Simulation summary

1. p(2×2) asymmetric-dimer reconstruction of clean Si(100), surface Si atom (bonded to 3 Si, and to Ga of the adsorbate; 0.2 Å below the adsorbate-free surface's top heavy atom) beside reacted GaEt3 (split into C4H10Ga (on Si) and C2H5 (on Si)), adsorption density 0.85 nm⁻²: r2SCAN on r2SCAN+rVV10 geometries (remark: other products may be lower) Bader charge on Si in the ground state -0.10 e, net Bader charge of the core-ionized silicon atom, core-hole charge included -1.28 e
2. α-cristobalite SiO<sub>2</sub>(101) slab with single (Q3) silanols at a coverage of 4.9 nm⁻², surface Si atom (bonded to 3 O, and to N of the adsorbate; 1.4 Å below the adsorbate-free surface's top heavy atom) beside the adsorbed product of the step OH* + aniline → NHPh* + H2O, adsorption density 0.61 nm⁻²: r2SCAN on r2SCAN+rVV10 geometries (remark: the product may have lower forms) Bader charge on Si in the ground state 3.20 e, net Bader charge of the core-ionized silicon atom, core-hole charge included 3.41 e